First-principles data

| compound | symmetry | system | method | remark | result |
|---|---|---|---|---|---|
| Zr₆CoGa₂ intermetallic | P6̄2m | germanium dissolved at low concentration | r2SCAN | it replaces Ga; with a chemical potential of -1.59 eV for the replaced atom | impurity solution energy relative to its pure element -2.25 eV |
| Y₅In₂Bi₂ intermetallic | Cmce | manganese dissolved at low concentration | r2SCAN+rVV10 | it replaces In; with a chemical potential of -1.31 eV for the replaced atom | impurity solution energy relative to its pure element 0.39 eV |
| orthorhombic Cr₂B | - | sulfur dissolved at low concentration | r2SCAN | it replaces B; with a chemical potential of -0.85 eV for the replaced atom | impurity solution energy relative to its pure element 0.40 eV |
| AlTi₄N₃ MAX phase | - | scandium dissolved at low concentration | r2SCAN | it replaces Ti; with a chemical potential of -1.04 eV for the replaced atom | impurity solution energy relative to its pure element -1.29 eV |
| ScZrMo₄ intermetallic | F4̄3m | manganese dissolved at low concentration | r2SCAN | it replaces Mo; with a chemical potential of 0.0 eV for the replaced atom | impurity solution energy relative to its pure element 0.15 eV |
| beta-V₃S | - | dilute Mg_{V} defect | r2SCAN | with a chemical potential of 0.0 eV for the replaced atom | impurity solution energy relative to its pure element 1.48 eV |
| β-Sn | I41/amd | dilute Sc solute | r2SCAN | it replaces Sn | impurity solution energy relative to its pure element -0.48 eV; volume change of the host lattice -3.2 Å³ per solute atom; maximum binding energy between the solute and a neighbouring vacancy 0.29 eV |
| epsilon-FeSi | P213 | dilute Co solute | r2SCAN | it replaces Fe; with a chemical potential of -0.26 eV for the replaced atom | impurity solution energy relative to its pure element -0.66 eV |
| LaNi₂Al₃ intermetallic | Cmcm | copper dissolved at low concentration | r2SCAN | it replaces Ni; with a chemical potential of -0.86 eV for the replaced atom | impurity solution energy relative to its pure element -0.22 eV |
| ScMn6Sn6 | P6/mmm | dilute Cr solute | r2SCAN | it replaces Mn; with a chemical potential of -0.1 eV for the replaced atom | impurity solution energy relative to its pure element 0.26 eV |
| Ta3AlC2 | P63/mmc | dilute P solute | r2SCAN | it replaces Al; with a chemical potential of -0.37 eV for the replaced atom | impurity solution energy relative to its pure element 0.68 eV |
| Ag2HgSnSe4 | Pmn21 | dilute Te solute | r2SCAN+rVV10 | it replaces Se; with a chemical potential of -0.19 eV for the replaced atom | impurity solution energy relative to its pure element 0.09 eV |
| Pt₇Cu intermetallic | Fm3̄m | manganese dissolved at low concentration | r2SCAN | it replaces Cu; with a chemical potential of -0.66 eV for the replaced atom | impurity solution energy relative to its pure element -2.21 eV |
| Co₂Al₉ intermetallic | P2₁/c | copper dissolved at low concentration | r2SCAN | it replaces Co; with a chemical potential of -1.56 eV for the replaced atom | impurity solution energy relative to its pure element -0.35 eV |
| La6Pd13Zn4 | Im-3m | dilute Al solute | r2SCAN | it replaces Zn; with a chemical potential of -0.63 eV for the replaced atom | impurity solution energy relative to its pure element -1.11 eV |
| Zr3Al3C5 | P63/mmc | dilute Ta solute | r2SCAN | it replaces Zr; with a chemical potential of -2.1 eV for the replaced atom | impurity solution energy relative to its pure element -1.46 eV |
| Cu | - | ruthenium dissolved at low concentration | r2SCAN | it replaces Cu | impurity solution energy relative to its pure element 1.07 eV; solution energy referenced to the solute chemical potential at saturation 1.07 eV; volume change of the host lattice 3.0 Å³ per solute atom; maximum binding energy between the solute and a neighbouring vacancy -0.14 eV |
| ZrIn₃ intermetallic | I4/mmm | arsenic dissolved at low concentration | r2SCAN | it replaces In; with a chemical potential of -0.13 eV for the replaced atom | impurity solution energy relative to its pure element -0.64 eV |
| Ti7VN8 | Fm-3m | dilute Al solute | r2SCAN | it replaces Ti; with a chemical potential of -2.86 eV for the replaced atom | impurity solution energy relative to its pure element -1.43 eV |
| alpha-MoSi₂ | - | gallium dissolved at low concentration | r2SCAN | it replaces Si; with a chemical potential of -0.55 eV for the replaced atom | impurity solution energy relative to its pure element -0.03 eV |
| lanthanum iron silicide (LaFe₉Si₄) | I4/mcm | arsenic dissolved at low concentration | r2SCAN | it replaces Si; with a chemical potential of -0.76 eV for the replaced atom | impurity solution energy relative to its pure element -0.56 eV |
| Yb₅Pb₃ intermetallic | P6₃/mcm | copper dissolved at low concentration | r2SCAN | it replaces Pb; with a chemical potential of -0.84 eV for the replaced atom | impurity solution energy relative to its pure element 1.08 eV |
| Sb₈Te₉ | R3̄m | scandium dissolved at low concentration | r2SCAN+rVV10 | it replaces Sb; with a chemical potential of -0.02 eV for the replaced atom | impurity solution energy relative to its pure element -3.17 eV |
| FeB-type ZrSi | - | tin dissolved at low concentration | r2SCAN | it replaces Si; with a chemical potential of -1.24 eV for the replaced atom | impurity solution energy relative to its pure element 0.37 eV |